Calculated properties

According to harmonic transition-state theory on rev-vdW-DF2, the reaction RuCp2* → Ru(Cp)* + (Cp)* on Ru(0001) precovered with 10.1 O per nm² (A = 1.59 nm²) (remark: this method missed its lab check on clean surfaces' barriers; DFT didn't follow the whole path; may be too fast, as any rise to the separated fragments isn't counted) has a log10 of the reaction probability per collision from the gas (300 °C, if the layer doesn't block it) of -13.5. According to harmonic transition-state theory on optB88-vdW//rev-vdW-DF2, the reaction Cu(hfac)2* → Cu(CF3C(O)CC(CF3)O)(hfac)* + H* on Al-terminated θ-CuAl2(001) precovered with 0.5 hfac per nm² (1.83 nm² cell, hfac: hexafluoroacetylacetonate) (remark: the same calculation in rev-vdW-DF2 missed its lab check on clean surfaces' barriers; the surface itself rearranges; may be too fast, as any rise to the separated fragments isn't counted) has a log10 of the reaction probability per collision from the gas (300 °C, if the layer doesn't block it) of 0.0. At the harmonic transition-state theory on r2SCAN+rVV10//rev-vdW-DF2 level, the reaction HCOOH* → CHOH* + O* on Mo(110) precovered with 8.9 Cl per nm² (1.12 nm² cell) (remark: the same calculation in rev-vdW-DF2 missed its lab check on clean surfaces' barriers; the layer rearranges into a higher form than its reference, and a lower one may exist; any barrier to entering the layer is left out) shows a log10 of the reaction probability per collision from the gas (300 °C, if the layer doesn't block it) of -5.1. At the harmonic transition-state theory on RPBE//rev-vdW-DF2 level, the reaction Ir(acac)3* → Ir(CH3C(O)CC(CH3)O)(acac)2* + H* on Ir(111) precovered with 3.7 NH per nm² (1.61 nm² cell, acac: acetylacetonate) (remark: the layer rearranges into a higher form than its reference, and a lower one may exist; the search may have missed a lower arrangement of the layer; any barrier to entering the layer is left out; may be too fast, as any rise to the separated fragments isn't counted) shows a log10 of the reaction probability per collision from the gas (300 °C, if the layer doesn't block it) of -38.3.